DFT results

Ge₈S₃SeTe₄ [R-3m, rhombohedral] by r2SCAN (remark: doubtful: the gap is so narrow that the bands may be inverted) -> directional harmonic mean hole mass ⟨1/m_h*⟩⁻¹ 0.025 m_0
BaPdH₂ (barium palladium hydride) [R-3m, rhombohedral] by r2SCAN -> directional harmonic mean hole mass ⟨1/m_h*⟩⁻¹ 0.453 m_0
YSeF (yttrium fluoroselenide) [P4/nmm, tetragonal] by mBEEF -> directional harmonic mean hole mass ⟨1/m_h*⟩⁻¹ 0.491 m_0
Li₄TiSnN₄ (lithium titanium tin nitride) [C2/m, monoclinic] by TASK -> directional harmonic mean hole mass ⟨1/m_h*⟩⁻¹ 0.633 m_0
La₄Te₃SeCl₄ [Fmm2, orthorhombic] by HSE06+D3(BJ) (remark: doubtful) -> directional harmonic mean hole mass ⟨1/m_h*⟩⁻¹ 0.415 m_0
MgSc₂GeO₆ [R3, rhombohedral] by r2SCAN+D3(BJ)-ATM (remark: doubtful) -> directional harmonic mean hole mass ⟨1/m_h*⟩⁻¹ 2.345 m_0
RbAgZnS2 [C2/c] by r2SCAN+D3(BJ)-ATM -> directional harmonic mean hole mass ⟨1/m_h*⟩⁻¹ 0.441 m_0
Pb3CdSe3Te [R3m] by r2SCAN -> directional harmonic mean hole mass ⟨1/m_h*⟩⁻¹ 0.304 m_0